First-principles data

formula & system & method & remark & E$_{c}$ (intrinsic, max. path slope, forward) [MV/cm] & theoretical intrinsic coercivity from the steepest slope of the polarization-reversal path, backward [MV/cm] \\
\hline
(Mg, Hf)-codoped w-AlN with Mg on 8.33% and Hf on 8.33% of cation sites & (0001) film at -1% biaxial strain, one quasi-random Al40Mg4Hf4N48 cell, uniform polarization reversal through the layered hexagonal structure & GGA-PBEsol & the same calculation in r2SCAN+rVV10 missed its lab check; real films switch at far lower fields & 31.0 & 30.1 \\